Calculated properties

gas-phase ion-pair formation e⁻ + SnH3(NMe2) → SnH3⁻ + NMe2⁺ (rearranged) + e⁻ by CCSD(T)//ωB97X-D3(BJ) (remark: not checked against measurements) => thermochemical threshold Eth(0 K) 6.47 eV
the gas-phase dissociative electron attachment e⁻ + BMe2(acac) → BMe2⁻ + acac, acac: acetylacetonato by ωB97M-V//ωB97X-D3(BJ) (remark: not checked against measurements) => thermochemical threshold Eth(0 K) 5.61 eV
gas-phase dissociative ionization e⁻ + Sn(iPr)(NMe2)2 → Sn(iPr)(NMe2) + NMe2⁺ (rearranged) + 2 e⁻ by B2GP-PLYP-D3(BJ)//ωB97X-D3(BJ) (remark: not checked against measurements) => thermochemical threshold Eth(0 K) 6.82 eV
gas-phase dissociative electron attachment e⁻ + Cu(nacnac)(C2H4) → Cu(C2H4) + nacnac⁻, nacnac: N,N'-dimethyl-2,4-pentanediiminato by r2SCAN-D4//ωB97X-D3(BJ) (remark: not checked against measurements) => thermochemical threshold Eth(0 K) 3.28 eV
Cl atom elimination from LaCl3(CO) upon gas-phase electron capture to leave the LaCl2(CO)⁻ anion by PBE0-D3(BJ)//ωB97X-D3(BJ) (remark: not checked against measurements) => thermochemical threshold Eth(0 K) 3.46 eV
gas-phase dissociative electron attachment e⁻ + SbMe2(OSiMe3) → SbMe2⁻ + OSiMe3 by PBE0-D3(BJ)//ωB97X-D3(BJ) (remark: not checked against measurements) => thermochemical threshold Eth(0 K) 2.79 eV
gas-phase ion-pair formation e⁻ + SeCl(OSiMe3) → Se(OSiMe3)⁺ + Cl⁻ + e⁻ by CCSD(T)//ωB97X-D3(BJ) (remark: not checked against measurements) => thermochemical threshold Eth(0 K) 7.19 eV
the gas-phase dissociative ionization e⁻ + Ti(allyl)Cl3 → Ti(allyl)Cl2 + Cl⁺ + 2 e⁻ by CCSD(T)//ωB97X-D3(BJ) (remark: not checked against measurements; some of this molecule's thresholds have a large triples correction) => thermochemical threshold Eth(0 K) 16.51 eV
gas-phase dissociative ionization e⁻ + PtHMe(cod) → PtHMe + cod⁺ + 2 e⁻, cod: 1,5-cyclooctadiene by ωB97M-V//ωB97X-D3(BJ) (remark: not checked against measurements) => thermochemical threshold Eth(0 K) 11.13 eV
gas-phase dissociative ionization e⁻ + TeH(OtBu) → TeH⁺ + OtBu + 2 e⁻ by CCSD(T)//ωB97X-D3(BJ) (remark: not checked against measurements) => thermochemical threshold Eth(0 K) 11.16 eV
neutral loss of CF3 on electron ionization of gaseous Mn(CF3)(CO)4 (products: Mn(CO)4⁺ + CF3 + 2 e⁻) by r2SCAN-D4//ωB97X-D3(BJ) (remark: not checked against measurements; a ground state's spin is unsure) => thermochemical threshold Eth(0 K) 10.51 eV
gas-phase dissociative ionization e⁻ + TaEtCl3 → TaCl3⁺ + C2H5 + 2 e⁻ by CCSD(T)//ωB97X-D3(BJ) (remark: not checked against measurements) => thermochemical threshold Eth(0 K) 10.25 eV
the gas-phase dissociative electron attachment e⁻ + W(O)Et4 → WEt4 + O⁻ by r2SCAN-D4//ωB97X-D3(BJ) (remark: not checked against measurements) => thermochemical threshold Eth(0 K) 5.09 eV
gas-phase dissociative ionization e⁻ + Bi(NMe2)2 → Bi(NMe2) + NMe2⁺ (rearranged) + 2 e⁻ by r2SCAN-D4//ωB97X-D3(BJ) (remark: not checked against measurements; a ground state's spin is unsure) => thermochemical threshold Eth(0 K) 7.27 eV
the gas-phase dissociative electron attachment e⁻ + Ti(C5Me5)H3 → TiH3 + C5Me5⁻ by PBE0-D3(BJ)//ωB97X-D3(BJ) (remark: not checked against measurements) => thermochemical threshold Eth(0 K) 2.64 eV
gas-phase dissociative electron attachment e⁻ + SeCl(OSiMe3) → SeCl⁻ + OSiMe3 by r2SCAN-D4//ωB97X-D3(BJ) (remark: not checked against measurements) => thermochemical threshold Eth(0 K) 0.37 eV
gas-phase dissociative ionization e⁻ + Ti(NHtBu)(OMe)3 → Ti(OMe)3⁺ + NHtBu + 2 e⁻ by ωB97M-V//ωB97X-D3(BJ) (remark: not checked against measurements) => thermochemical threshold Eth(0 K) 9.92 eV
gas-phase ion-pair formation e⁻ + Mg(EtCp)F → MgF⁺ + EtCp⁻ + e⁻ by PBE0-D3(BJ)//ωB97X-D3(BJ) (remark: not checked against measurements) => thermochemical threshold Eth(0 K) 9.69 eV
the gas-phase dissociative electron attachment e⁻ + SnHEt3 → SnHEt2⁻ + C2H5 by CCSD(T)//ωB97X-D3(BJ) (remark: not checked against measurements) => thermochemical threshold Eth(0 K) 1.09 eV
gas-phase dissociative ionization e⁻ + CoCp(SMe2) → Co(SMe2) + Cp⁺ + 2 e⁻ by ωB97M-V//ωB97X-D3(BJ) (remark: not checked against measurements; a ground state's spin is unsure) => thermochemical threshold Eth(0 K) 12.05 eV
gas-phase dissociative ionization e⁻ + TiCl2(NEtMe) → TiCl2 + NEtMe⁺ (rearranged) + 2 e⁻ by CCSD(T)//ωB97X-D3(BJ) (remark: not checked against measurements) => thermochemical threshold Eth(0 K) 8.92 eV
the gas-phase ion-pair formation e⁻ + Mo(CO)5(thf) → Mo(CO)5⁻ + THF⁺ + e⁻, thf: tetrahydrofuran by ωB97M-V//ωB97X-D3(BJ) (remark: not checked against measurements) => thermochemical threshold Eth(0 K) 8.52 eV
the gas-phase dissociative ionization e⁻ + TaCl4(hfac) → TaCl4 + hfac⁺ (rearranged) + 2 e⁻, hfac: hexafluoroacetylacetonato by B2GP-PLYP-D3(BJ)//ωB97X-D3(BJ) (remark: not checked against measurements) => thermochemical threshold Eth(0 K) 14.55 eV
gas-phase dissociative ionization e⁻ + Sn(dmae)2 → Sn(dmae)⁺ + dmae + 2 e⁻, dmae: 2-dimethylaminoethoxo by r2SCAN-D4//ωB97X-D3(BJ) (remark: not checked against measurements) => thermochemical threshold Eth(0 K) 9.14 eV
gas-phase dissociative ionization e⁻ + Si(NMe2)2(OEt) → Si(NMe2)(OEt) + NMe2⁺ (rearranged) + 2 e⁻ by r2SCAN-D4//ωB97X-D3(BJ) (remark: not checked against measurements) => thermochemical threshold Eth(0 K) 7.89 eV
gas-phase dissociative ionization e⁻ + Cu(nacnac)(NCMe) → Cu(NCMe)⁺ + nacnac + 2 e⁻, NCMe: acetonitrile, nacnac: N,N'-dimethyl-2,4-pentanediiminato by B2GP-PLYP-D3(BJ)//ωB97X-D3(BJ) (remark: not checked against measurements; spin-contaminated) => thermochemical threshold Eth(0 K) 9.98 eV
gas-phase dissociative ionization e⁻ + LaCp2Br → LaCpBr⁺ + Cp + 2 e⁻ by r2SCAN-D4//ωB97X-D3(BJ) (remark: not checked against measurements) => thermochemical threshold Eth(0 K) 9.39 eV
the gas-phase dissociative electron attachment e⁻ + ScH(NEtMe)2 → ScH(NEtMe) + NEtMe⁻ by B2GP-PLYP-D3(BJ)//ωB97X-D3(BJ) (remark: not checked against measurements) => thermochemical threshold Eth(0 K) 3.35 eV
dissociative (e,2e) ionization of gas-phase Zr(GeH3)Cl3 to GeH3⁺ and neutral ZrCl3 by CCSD(T)//ωB97X-D3(BJ) (remark: not checked against measurements) => thermochemical threshold Eth(0 K) 10.34 eV
the gas-phase ion-pair formation e⁻ + Se(NH2)(OtBu) → Se(NH2)⁻ + OtBu⁺ (rearranged) + e⁻ by r2SCAN-D4//ωB97X-D3(BJ) (remark: not checked against measurements) => thermochemical threshold Eth(0 K) 6.77 eV
the gas-phase dissociative ionization e⁻ + RhCp(vtms)(CO) → RhCp(vtms)⁺ + CO + 2 e⁻, vtms: vinyltrimethylsilane by ωB97M-V//ωB97X-D3(BJ) (remark: not checked against measurements) => thermochemical threshold Eth(0 K) 7.83 eV
gas-phase dissociative electron attachment e⁻ + HfCl4(NCMe) → HfCl3(NCMe)⁻ + Cl, NCMe: acetonitrile by PBE0-D3(BJ)//ωB97X-D3(BJ) (remark: not checked against measurements) => thermochemical threshold Eth(0 K) 1.82 eV